Computed values

According to DD-PBE0 on HSE06 geometries, an Au_Si-O_i pair in diamond cubic Si (charge 0, spin 1/2, about Cs symmetry, nucleus: Si with 4 Si at 2.35 to 2.36 Å, 2.36 Å from the atom with the most spin, mean of 2 alike) (remark: the isotropic part lacks core polarization) has a ²⁹Si a_iso of -14.6 MHz and a b(²⁹Si) (A∥ = a + 2b) of -4.05 MHz.